Calculated properties

Task: estimate the r2SCAN on HSE06 geometries result for Mg on Al's site next to Mg on Al's site in theta-Al2O3 in C2/m (charge +1, spin 3/2, on the Al site with 4 O at a mean 1.77 Å and the Al site with 6 O at a mean 1.93 Å, about C1 symmetry, nucleus: O with 3 Al at 1.78 to 1.96 Å, 4.84 Å from the atom with the most spin).
Answer: quadrupolar coupling constant χ of oxygen-17 -1.09 MHz and integrated spin magnetization in the atom's Voronoi volume 0.234 electrons

Q: What does r2SCAN on HSE06 geometries give for the H(i)–Ti(Hf) complex in o-hafnium oxide in #29 (charge +2, spin 1/2, about C1 symmetry, nucleus: O with 1 Ti at 2.07 Å, 2 Hf at 2.16 to 2.31 Å and 1 O at 2.23 Å, with the most spin) (remark: the electron may be partly the host's own)?
A: The quadrupolar coupling constant χ of oxygen-17 is -6.62 MHz and the integrated spin magnetization in the atom's Voronoi volume is 0.495 electrons.

Task: estimate the r2SCAN on HSE06 geometries result for the F(i)–Ti(Zr) complex in m-zirconia (charge -2, spin 1/2, about C1 symmetry, nucleus: O with 1 Ti at 1.97 Å and 2 Zr at 2.06 to 2.10 Å, 1.97 Å from the atom with the most spin).
Answer: quadrupolar coupling constant χ of oxygen-17 -1.07 MHz and integrated spin magnetization in the atom's Voronoi volume -0.006 electrons